First-principles data

Calculations on orthorhombic ScRuIrGa [Pmmm, No. 47] with DFT-r2SCAN yield a V_zz(Sc) of -0.43 ×10²¹ V/m², a quadrupole asymmetry parameter for scandium of 0.95, a size of the Sc NMR quadrupolar coupling C_Q of 2.28 MHz, a position of the highest-frequency peak in the scandium NQR spectrum of 0.441 MHz, a V_zz(Ru) of 4.14 ×10²¹ V/m² and a quadrupole asymmetry parameter for ruthenium of 0.85.

With r2SCAN+rVV10, we obtain for monoclinic Ba6AuAs2N [P21/c, No. 14] a calculated fundamental gap including spin–orbit effects of 0.00 eV.

With DFT-r2SCAN, we obtain for cubic CuPt2Se4 [Fd-3m, No. 227] a V_zz(Cu) of 0.00 ×10²¹ V/m², a V_zz(Se) of -2.74 ×10²¹ V/m² and a quadrupole asymmetry parameter for selenium of 0.00.

Calculations on orthorhombic Ba2Cu3O6 [Fmmm, No. 69] with DFT-r2SCAN yield a plasma frequency ω_p of 0.65 eV, a √⟨v_F²⟩ of 0.65 ×10⁵ m/s, a ρλ of 82.3 ×10⁻¹⁶ Ω m², a ħω_p,min of 0.52 eV, a largest principal plasma frequency of 0.84 eV and a best-axis ρλ of 57.2 ×10⁻¹⁶ Ω m².

With DFT-r2SCAN, we obtain for Eu2NiPdGa4 [Amm2] a local magnetic moment on Ni of -0.05 Bohr magnetons.

With DFT-r2SCAN, we obtain for orthorhombic SrLa3Al2 [Pmc21, No. 26] a Sr 4d contribution to N(E_F) in states per eV per Sr atom of 0.33, a La 5d contribution to N(E_F) in states per eV per La atom of 1.19, a La 4f contribution to N(E_F) in states per eV per La atom of 0.11 and an Al 3p contribution to N(E_F) in states per eV per Al atom of 0.38.

Calculations on triclinic C9H13N3O3 [P-1, No. 2] with DFT-HSE06 yield a calculated minimum direct band gap of 3.52 eV and a calculated fundamental gap including spin–orbit effects of 3.51 eV.

With DFT-r2SCAN, we obtain for orthorhombic Ca4Cu3Ge [Pmm2, No. 25] a stiffness coefficient c44 of 25.3 GPa, a stiffness coefficient c55 of 19.4 GPa and a stiffness coefficient c66 of 22.1 GPa.